GeSi5N8 in R-3m / PET-OMat-S (machine-learned potential) / elastic constant C44: 207.1 GPa
RuNiAg2 in R3m / DFT-PBE / electronic DOS in a window of about ±0.2 eV centered on the Fermi energy: 1.033 states/eV per atom / mean Fermi speed: 3.262 10⁵ m/s
orthorhombic TaTiSn₂O₆ in #25 / r2SCAN+rVV10 / ρ_calc: 7.224 g cm⁻³ / mean NN distance: 2.001 Å / lattice parameter a: 3.996 Å / b-axis length: 8.008 Å / unit cell dimension c: 4.039 Å / mean bond length between the Ti site and its 5 nearest neighbours: 1.993 Å
Pb5S4Te in I-4m2 / DFT-PBEsol / E_form: -0.25 eV atom⁻¹
orthorhombic Al₃P₂As in #44 / DFT (LDA) / static dielectric constant ε_0: 10.8
monoclinic PbS₂O₅ in #14 / DFT-PBEsol (remark: doubtful) / average electron effective mass: 1.58 m_e
L12 Cu3Ag in Pm-3m / DFT-PBEsol / E_form: 0.07 eV atom⁻¹
monoclinic GaAlHgS₄ in #3, +4.5% shear deformation between [010] and [100] / MACE-MPA-0 (machine-learned potential) / E_strained − E_unstrained: 4.636 meV per atom / tangential stress: 1.394 GPa
orthorhombic FeMnBaO₄ in #36 / PBE+U / lattice parameter a: 8.611 Å / b-axis length: 18.99 Å / unit cell dimension c: 5.540 Å
ZnCdCl₄, nanosheet, ε_biax = +3.6% in plane / DFT (LDA) (remark: doubtful) / reciprocal of the direction-averaged inverse hole effective mass: 1.379 m_e
monoclinic Ga₂In₄P₃As₃ in #8, uniaxially strained by +2% along [001], zero transverse strain / DFT-r2SCAN / mean NN distance: 2.477 Å / shortest P nearest-neighbour distance: 2.378 Å / maximum distance from P to its first-shell neighbors: 2.605 Å
rhombohedral Be₂LiBO₃F₂ in #155 / DFT-PBEsol / frequency of the lowest Γ-point optical mode (negative values denote imaginary frequencies): -240.4 1/cm / one-third of the trace of the high-frequency dielectric tensor: 2.424 / n_avg (long-wavelength limit, mean over directions): 1.557 / birefringence (n_e − n_o): -0.080